First-principles data

formula  space group  case  functional  remark  result
Fr2SnI4  I4/mmm  (100) surface, 12.3 Å film  r2SCAN  -  EA 3.25 eV
(101)-oriented tetragonal Zr2TiGa2 surface  No. 127  11.6 Å film  PBEsol  -  net spin moment 0.07 μB/atom
cubic Ca3NTe  No. 221  V_Te⁰ center, 40-atom cell, from the pure elements  r2SCAN  -  defect formation energy 3.91 eV
trigonal RaCoTeO6  No. 149  Ne_i⁰ center, 27-atom cell  HSE06  -  net spin magnetic moment per cell 3 μB; highest spin moment of any atom 1.058 μB
VSn2TaTe5Se3  Pm  -  rev-vdW-DF2  doubtful  mixing enthalpy with respect to P2/m VSn2TaSe8 and P2/m VSn2TaTe8 6.543 meV atom⁻¹
rhombohedral Cd2Zn3S2Se3  No. 160  -  HSE06  -  cell parameter a 4.072 angstrom; c lattice constant 50.27 angstrom; calculated density 4.983 g cm⁻³; mean nearest-neighbour distance 2.456 angstrom; min. internuclear distance 2.340 angstrom
hexagonal W3Cr2N5  No. 187  V_N⁰ center (next to 6 W), 40-atom cell  rMS-RPBEl  -  average DOS within approximately ±0.4 eV of the Fermi level 0.662 states/eV per atom
herzenbergite (SnS)  -  Co_Sn center, 1 in 16  PBEsol  -  ΔE_sub 1.95 eV
HfZrN  P3m1  (11-20) surface, 14.5 Å film  r2SCAN  -  average DOS within approximately ±0.2 eV of the Fermi level 0.675 states/eV per atom
cubic Ni2GeO4  No. 227  Li_Ni center, 1 in 8  r2SCAN  -  net spin magnetic moment per cell 13 μB; highest spin moment of any atom 1.646 μB
tetragonal InGaAl2N4  No. 121  In_Al⁰ center, 40-atom cell, from the pure elements  PET-OMat-S (machine-learned potential)  -  defect formation energy 3.13 eV
rhombohedral Y5C  No. 166  -  LDA  -  average DOS within approximately ±0.4 eV of the Fermi level 1.255 states/eV per atom